First-principles data

When ScHf intermetallic (Pmma, no. 51) is calculated with DFT (r2SCAN), the density is 8.01 g/cm³, the cohesive energy is 5.15 eV/atom and the states at Fermi level is 1.281 per eV per atom.
When sulvanite Cu3NbTe4 (P-43m, no. 215) is calculated with DFT (r2SCAN), the density is 6.23 g/cm³, the energy above competing phases is -102 meV/atom and the cohesive energy is 3.76 eV/atom.